DFT results

| Compound | Symmetry | System | Theory | Result |
|---|---|---|---|---|
| Rb3CrH6 | Fm-3m | (110) surface, 12.3 Å film | HISS | magnetic moment 0.3 μ_B/atom |
| NaHS | Pmc21 | - | DD-r2SCANH | spectral reflectance at 589 nm 5.038 %; index of refraction at 589 nm 1.579; optical extinction coefficient at a wavelength of 589 nm 0.000; index of refraction at 193 nm 1.924; optical extinction coefficient at a wavelength of 193 nm 0.117 |